Calculated properties

ZrVCo (Cmcm)
functional: r²SCAN
volume: 15.0 Å^3/atom